DFT results

* VTa2NbO8 (Cmmm): rSCAN (remark: doubtful: it includes the strain energy of another functional's geometry) formation enthalpy -2.9 eV atom⁻¹
* In2GaAs2Sb (P3m1): WC formation enthalpy -0.1 eV atom⁻¹
* SnGe (P2/c): TPSS formation enthalpy 0.1 eV atom⁻¹
* V6BiN2 (P312): DFT-r2SCAN (remark: doubtful: it includes the strain energy of another functional's geometry) formation enthalpy -0.2 eV atom⁻¹
* Pb8S3Se5 (C2/m): DFT-r2SCAN formation enthalpy -0.7 eV atom⁻¹
* LaLuTaNbO8 (P2): DFT-PBEsol formation enthalpy -3.3 eV atom⁻¹
* TaMoCN (P3m1): PET-OMat-S (machine-learned potential) formation enthalpy -0.5 eV atom⁻¹
* MgPd6Au (P4/mmm): vdW-DF-C09 (remark: doubtful: it includes the strain energy of another functional's geometry) formation enthalpy -0.3 eV atom⁻¹
* Pb2HfSnO6 (Pmm2): DFT-PBE formation enthalpy -2.0 eV atom⁻¹
* SnGe3Se4 (Pm): DFT (LDA) formation enthalpy -0.3 eV atom⁻¹
* SrTiSi2 (Pmc21): DFT-PBE formation enthalpy -0.3 eV atom⁻¹
* Fe4B3 (C2/c): SevenNet-0 (machine-learned potential) formation enthalpy -0.4 eV atom⁻¹
* TaV7N8 (Fmm2): DFT-PBEsol formation enthalpy -1.4 eV atom⁻¹
* Au2InGaO4 (C2/m): DFT (LDA) (remark: doubtful: it includes the strain energy of another functional's geometry) formation enthalpy -1.3 eV atom⁻¹
* Ba5V4AgO15 (R-3m): PBE+U formation enthalpy -2.7 eV atom⁻¹
* YSc4InN6 (C2): revPBE (remark: doubtful: it includes the strain energy of another functional's geometry) formation enthalpy -1.5 eV atom⁻¹